We ran HSE on a (001)-oriented KRbS surface [Pnma] (9.4-Å-thick slab) and found that its surface energy σ is 0.24 J m⁻².
When a (10-10)-oriented AcOH surface [R-3m] (4.8-Å-thick slab) is calculated with HISS (remark: doubtful: it includes the strain energy of another functional's geometry), the surface energy σ is 1.16 J m⁻².